Simulation summary

| Formula | Space group | Case | Theory | Remark | Result |
|---|---|---|---|---|---|
| the reaction Ru(PhEt)(chd)* → Ru(chd)* + PhEt* on Ru(0001) precovered with 10.1 H per nm² | - | 1.59 nm² cell, PhEt: ethylbenzene, chd: 1,3-cyclohexadiene | harmonic transition-state theory on rev-vdW-DF2 | this method missed its lab check on clean surfaces' barriers; the search may have missed a lower arrangement of the layer; the path may rise further; any barrier to entering the layer is left out; only an estimate, as no saddle converged; may be too fast, as any rise to the separated fragments isn't counted | base-10 logarithm of the reaction probability per incident gas molecule at 300 °C, if not blocked by the layer -3.0 |
| ZrO2, polar orthorhombic Pca21 structure, O sublattice 1.56% vacant with no charge compensation | - | fully relaxed Zr32O63 supercell | LDA | not checked against measurements | a lattice parameter 5.213 angstrom; b lattice parameter 5.016 angstrom; cell length c 5.020 angstrom |
| alpha-quartz GeO2 | - | P(O) | r²SCAN | - | Q_Bader(P), q = +5 2.71 e; Q_Bader(P), q = +4 2.81 e; Q_Bader(P), q = +3 1.84 e; Q_Bader(P), q = +1 0.83 e; Q_Bader(P), q = 0 -0.26 e; Q_Bader(P), q = -1 -0.61 e |
| O-for-N substitution at the (10-10) 180° domain wall of wurtzite-structure AlN | - | zigzag polarity inversion boundary (IDB*), -2% biaxial strain normal to [0001], defect charge +1 e, one defect for every 92 Å² of boundary, boundary forced to advance as a plane | r²SCAN+rVV10 | not checked against measurements | intrinsic domain-wall motion barrier (no defect) for the same wall area 3.814 eV |
| the reaction Mo((CH3)3CNH)((CH3)3CN)(NH)* → Mo((CH3)3CN)(NH)* + (CH3)3CNH* on Mo/N-terminated β-Mo2N(001) | - | - | r²SCAN+rVV10//rev-vdW-DF2 | the same calculation in rev-vdW-DF2 missed its lab check; the program warned about an electronic state | forward barrier Ea,fwd, referenced to the adsorbed reactant 0.50 eV |
| an O vacancy in amorphous In-Ga-Zn oxide (In:Ga:Zn = 3:2:1) | - | 174-atom sample no. 5 | r²SCAN + transition-state theory | a learned potential made the glass; not checked against measurements | base-10 logarithm of the defect diffusivity in cm²/s at 100 °C, Fermi energy at the conduction band edge, with trapping at charge 0 -18.0; base-10 logarithm of the defect diffusivity in cm²/s at 200 °C, Fermi energy at the conduction band edge, with trapping at charge 0 -14.6; base-10 logarithm of the defect diffusivity in cm²/s at 300 °C, Fermi energy at the conduction band edge, with trapping at charge 0 -12.4; base-10 logarithm of the defect diffusivity in cm²/s at 400 °C, Fermi energy at the conduction band edge, with trapping at charge 0 -10.9 |
| aqueous complexation reaction [Pd(NH3)2(H2O)2]2+ + NH3 = [Pd(NH3)3(H2O)]2+ + H2O | - | - | DLPNO-CCSD(T)/CBS//B3LYP-D4 plus ωB97M-V/SMD solvation with no outer waters | the same calculation in ωB97M-V/SMD missed its lab check; the method's mean absolute error on like measurements is 9.5 log units | decadic logarithm of the complexation constant at 25 °C 11.8 |
| elementary step CNH* + * → CN* + H* on Rh(111) | - | - | RPBE//rev-vdW-DF2 | not checked against measurements | ΔrE for separately adsorbed species 0.37 eV |
| the reaction (CH3)3CNH2* → (CH3)3CNH* + H* on W(110) | - | - | harmonic transition-state theory on optB88-vdW//rev-vdW-DF2 | the same calculation in rev-vdW-DF2 missed its lab check on barriers | log10 of the forward rate constant in s⁻¹ at 200 °C 5.3; log10 of the forward rate constant in s⁻¹ at 300 °C 6.6; log10 of the forward rate constant in s⁻¹ at 400 °C 7.5; log10 of the reverse rate constant in s⁻¹ at 300 °C, per site at unit coverages -1.2; log10 of the reactive sticking probability at 300 °C 0.0 |
| a free-standing (111) film of 8 cation layers cut from polar orthorhombic (Pca21) ZrO2 | - | polar axis c, with 4 H2O taken up on each face per 46 Å² cell | PBEsol on r²SCAN+rVV10 geometries | not checked against measurements; includes the effect of the field from its faces' net charge | surface excess energy per unit area relative to the parent crystal and gaseous H2O at 0 K, averaged over both sides -0.193 J/m2; excess energy over the bulk monoclinic (P21/c) polymorph and free H2O molecules at 0 K 17.8 meV per cation |
| Sc(cyclo[C(CH2)CHCHCHCH])(MeCp)2 adsorbed on Al/Sc-terminated Al3Sc(111) | - | - | optB88-vdW//rev-vdW-DF2 | the same calculation in rev-vdW-DF2 missed its lab check; a bond is so stretched that an adsorbate may be little more than its pieces | reaction energy of formation from solid scandium, gaseous CH4 and gaseous H2 14.43 eV |
| amorphous SiO2 with 4.1 OH/nm² | - | band of the Mo-Cl stretch of Cl bonded to Mo (mixed with the skeletal bend at Si bonded to four O; skeletal bend at Mo bonded to four Cl and two O; 2 modes per cell) at the reacting site before the step O-H* + O-MoCl4* → (O)2MoCl3* + HCl (earlier: MoCl5 binds at O-H and loses Cl as HCl), 1.5 nm² per periodic cell | r²SCAN+rVV10 | such values missed their lab check in r2SCAN+rVV10; one small patch, and a learned potential made the glass; less sure, as it couples to atoms that were held | intensity-weighted centroid of the harmonic frequencies 424 cm-1; harmonic wavenumber after deuteration (H → D) 418 cm-1 |
| wet-etch step in which aqueous H2O2 breaks the Nb-O bond of the Nb2O5 cluster model NbO(OH)2-ONbO(OH)2 while keeping its own O-O bond | - | pathway with the entering group first bound to the metal, at 1 M etchant with 3 more explicit waters | ωB97M-V/SMD//B3LYP-D4 | this method missed its lab check; the metal has fewer neighbors than in many solids, so may react far more easily than its film; the metal may hold too few waters; ωB97M-V's barriers on metals are below measured ones; forms with a further bridge, which can be much lower, were left out | activation free energy at 25 °C (largest rise from the reactants or any earlier minimum) 8.4 kJ mol⁻¹; log10 of the Eyring rate constant per bond (s⁻¹) at 25 °C and 1 M etchant 11.3 |
| TaN(001)/a-HfO2/TaN(001) stack | - | N atom (bonded to 5 Ta at 2.13 to 2.34 Å and 1 Hf at 2.63 Å; in the electrode's outer plane) in a stack | r²SCAN ΔSCF | atoms' shifts narrowly missed their lab check; one small model of the interface | BE(N 1s) from the Fermi level after calibration against a single measured line 397.82 eV; ΔBE (N 1s, vs. electrode-interior mean) -0.05 eV |
| ZrIr | Cmcm | - | HSE06 | not checked against measurements | ballistic-limit conductance per cross-sectional area, current crossing the (111) plane 0.522 ×10¹⁵ S/m²; average Sharvin conductance per unit area over all plane orientations 0.406 ×10¹⁵ S/m² |
| dissociation of SiH2Cl into SiH2 and Cl in the gas phase | - | - | CCSD(T)//ωB97X-D3(BJ) | not checked against measurements | BDE(0 K) 3.63 eV |
| dissociative electron capture by TiCl(NH2) in the gas phase giving TiCl + NH2⁻ | - | - | PBE0-D3(BJ)//ωB97X-D3(BJ) | not checked against measurements | thermodynamic threshold (T = 0 K) 3.38 eV |
| amorphous In-Ga oxide (In:Ga = 1:2) | - | In atom (neighbours O at 2.13, 2.15, 2.15, 2.18, 2.25 and 2.35 Å; nearest metal Ga at 3.07 Å; 4.85 Å from the defect) at an O vacancy (charge +1; the missing O was bonded to 2 In and 1 Ga; nearest metals Ga at 1.7 Å, In at 2.0 Å, In at 2.3 Å, Ga at 3.4 Å and Ga at 3.4 Å) | HSE06 on r²SCAN geometries | not checked against measurements; a learned potential made the glass; this method's Ga and In couplings were 30 to 70% too small in two measured radicals; the isotropic part lacks core polarization; this form is never the stable one in HSE06 | isotropic hyperfine interaction with the indium-115 nucleus 107 MHz; weakest principal hyperfine coupling to the indium-115 nucleus 102 MHz; ¹¹⁵In hyperfine interaction along the principal axis of second-strongest coupling 103 MHz; largest-magnitude principal value of the ¹¹⁵In hyperfine tensor 117 MHz |
| clean (110) surface of molybdenum | - | surface Mo atom (bonded to 10 Mo, and to C and Mo of the adsorbate; 0.1 Å above the adsorbate-free surface's top heavy atom) beside intact adsorbed Mo(C6H6)2, θ = 0.89 nm⁻² | r²SCAN on r²SCAN+rVV10 geometries | partly dissociated, with a bond stretched by over 18%; at best metastable, as a reacted form is lower | ground-state QTAIM charge of Mo 0.13 e; QTAIM charge of Mo in the presence of the core hole, including the hole's charge -0.33 e |
| cluster of 3 Pd atoms on the bare (0001) surface of α-Al2O3 | - | most favorable stacked or standing-up configuration | r²SCAN+rVV10 | the heaped form may be barely stable, or a saddle | minimum Pd–Pd distance within the cluster 2.47 angstrom; shortest distance to a surface O atom 2.10 angstrom; Σq_Bader over the cluster atoms -0.19 e; Σm_Hirshfeld over the cluster atoms (spin only) 0.0 μ_B; adhesion energy of the cluster to the support, without cluster relaxation energy (positive = attractive) 2.80 eV |
| hexagonal GaN | - | B(Ga)–V(Ga) center, charge -2, spin 1/2, about C1 symmetry, nucleus: N with 1 B at 1.66 Å and 3 Ga at 1.99 to 2.00 Å, 2.5 Å from the atom with the most spin | HSE06 | - | ¹⁴N Fermi contact hyperfine constant 17.2 MHz; b(¹⁴N) in A∥ = a + 2b 3.61 MHz; e²Qq/h (¹⁴N) 0.78 MHz; electric field gradient asymmetry parameter 0.34; spin density integrated over the atom's Voronoi cell 0.068 electrons; integrated s spin density inside the atomic PAW sphere 0.007 electrons |
| Cu | Fm-3m, No. 225 | free-standing (111) slab, 0.62 nm thick,, slab of 3 atomic layers, ordered N adlayer (9 atoms/nm²) on the top surface, 300 K, transport along [10-1] | r²SCAN | not checked against measurements; the adsorbed layer is unstable against desorbing as molecules | conductance per unit width in the ballistic limit (Fermi energy shifted by -0.2 eV) 5.32 G₀/nm; conductance per unit width in the ballistic limit (Fermi energy shifted by -0.1 eV) 5.60 G₀/nm; conductance per unit width in the ballistic limit (Fermi energy shifted by +0.1 eV) 4.80 G₀/nm; conductance per unit width in the ballistic limit (Fermi energy shifted by +0.2 eV) 3.95 G₀/nm |
| T-phase (P42/nmc) Hf0.5Zr0.5O2 (112) film with 8 layers of metal ions and vacuum on both sides | - | hkl for a 3.6 × 3.6 × 5.2 Å cell, Hf/Zr planes alternating, +3 O (peroxide) per face per 37 Å² | r²SCAN+rVV10 | not checked against measurements; it may have no barrier to the lower form; only metastable | average bond length d_avg in cation layer 1 counted from the side where the vacuum level is higher 2.148 angstrom; average bond length d_avg in cation layer 2 counted from the side where the vacuum level is higher 2.123 angstrom; average bond length d_avg in cation layer 3 counted from the side where the vacuum level is higher 2.177 angstrom; average bond length d_avg in cation layer 4 counted from the side where the vacuum level is higher 2.136 angstrom; average bond length d_avg in cation layer 5 counted from the side where the vacuum level is higher 2.136 angstrom; average bond length d_avg in cation layer 6 counted from the side where the vacuum level is higher 2.178 angstrom |
| gas-phase dissociation nPr → CH3CH2CH + H | - | parent molecule: propyl radical | ωB97M-V//ωB97X-D3(BJ) | not checked against measurements; a ground state's spin is unsure | BDE(0 K) 4.61 eV |
| cubic Sc2O3 | - | F(O)–H(i) center, charge 0, atom: O with 4 Sc at 2.03 to 2.18 Å, 4.2 Å from the defect | HSE06 ΔSCF on r²SCAN geometries | such values missed their lab check | ΔEB(O 1s) relative to the perfect crystal 0.26 eV |
| gas-phase dissociative electron attachment e⁻ + InMe3(py) → InMe3⁻ + pyridine | - | py: pyridine | PBE0-D3(BJ)//ωB97X-D3(BJ) | not checked against measurements | thermodynamic threshold (T = 0 K) 0.46 eV |
| Hf(OMe)4 adsorbed on Co(0001), with a full layer of H in fcc hollows | - | coverage 1.19 per nm², intact | rev-vdW-DF2 | not checked against measurements; counts from the monomer, though the vapour can be largely dimers | adsorption energy, defined as E(adsorbate/surface) − E(surface) − E(free adsorbate) -0.63 eV |
| Re on Se's site in free-standing monolayer 2H-WSe2 | - | - | rev-vdW-DF2 | a lower bound, as the guest's own compounds aren't counted; not checked against measurements | E^f[D^0] at the W-rich limit, with hcp Re as the Re reservoir 5.18 eV; E^f[D^0] at the Se-rich limit, with hcp Re as the Re reservoir 5.92 eV |
| cristobalite-like GeSe2 | I-42d, No. 122 | Al(Ge) | HSE06 | a lower state may be missing; the host's gap may be too narrow; not checked against measurements | (+/-) thermodynamic transition level above the valence band edge 0.31 eV; (+/-) thermodynamic transition level below the conduction band edge 2.17 eV |
| Ti(CH3)2Cl2 adsorbed on Al-terminated γ-TiAl(110) | - | - | rev-vdW-DF2 | this method missed its lab check | E_f (vs. Ti(s), CH4(g), HCl(g), H2(g)) -3.28 eV |
| H interstitial in 5:1:3 (In:Ga:Zn) amorphous In-Ga-Zn oxide | - | 168-atom model no. 6 | HISS | a learned potential made the glass; the activation energy is too high, to judge by measurements | Em (long-range, from the deepest site), q = +1 1.68 eV |
| amorphous ternary oxide containing indium and gallium in a mole ratio of 1 to 1 | - | O atom (bonded to 1 In and 2 Ga at 1.83 to 2.09 Å), quenched, defect-free, sample ID 3 | HSE06 on r²SCAN geometries | such values missed their lab check; a learned potential made the glass | ¹⁷O QCC (C_Q) 5.97 MHz |